Simulation summary

Task: estimate the r²SCAN+rVV10 result for PaCe2K3Te6 (C2/m, #12).
Answer: mean atoms-in-molecules (AIM) charge on K 0.79 e, mean atoms-in-molecules (AIM) charge on Ce 1.68 e, mean atoms-in-molecules (AIM) charge on Pa 1.86 e and mean atoms-in-molecules (AIM) charge on Te -1.27 e